Simulation summary

Compound, Space group, Case, Functional, Remark, Result
Ag₂FeCuP₂O₈, "P4̄, tetragonal", fixed Ag₂FeCuAs₂O₈ cell, r²SCAN, -, bulk modulus 47 GPa
Pb₅HgO₆, "C2/m, monoclinic", -, PBEsol, -, theoretical smallest direct gap 0.609 eV
C11H24Cl6Ga2Te2, P-1, -, TM, doubtful: it includes the strain energy of another functional's geometry, formation energy -0.4 eV/atom
ZrTiSe3Te, Cm, -1% biaxial strain in the (100) plane, r²SCAN+rVV10, -, "density of states within about 0.2 eV of the Fermi level 0.191 states/eV per atom; energy relative to the unstrained cell 2.155 meV/atom; mean in-plane stress, positive in tension -1.205 GPa"
IrPtRh₄Ni₂Al₈, "Imm2, orthorhombic", -4.5% uniaxial deformation along [001], BLYP, -, density of states within about 0.4 eV of the Fermi level 0.363 states/eV per atom
Cr₃CP, "Cmcm, orthorhombic", -, PBEsol, -, formation energy -0.3 eV/atom
Hg₂Zn₄SeTe₅, "P3m1, trigonal", -, LDA, -, formation energy -0.3 eV/atom
La₄Sc₄Ge₄CN, "Cmmm, orthorhombic", +0.8% uniaxial deformation along [100], PBEsol, -, volume 22 Å³/atom
Pd₂In₃Bi, "Fmm2, orthorhombic", -, PBEsol, -, elastic Debye temperature 225.3 K
Pb₄Cd₂TeSSe₄, "C2, monoclinic", "+1.6% (100) biaxial strain, out-of-plane dimension fixed", HSE06, -, theoretical band gap 0.9 eV
molybdenum mononitride, "Pnma, orthorhombic", "-2.4% uniaxial deformation along [001], cell otherwise fixed", LAK, -, density of states within about 0.2 eV of the Fermi level 0.353 states/eV per atom
TaNb₂MoC₄, "Cm, monoclinic", -, PBEsol, -, lowest optical phonon at the zone centre (negative if imaginary) 83.23 cm⁻¹